Computed values

Task: estimate the rSCAN result for B20 PtAl in P213 (remark: doubtful).
Answer: density of states within about 0.2 eV of the Fermi level 0.161 states/eV per atom

Q: What does r2SCAN+rVV10 give for Sn2TiTaO6 in Pmm2?
A: The volume is 12.9 Å³/atom.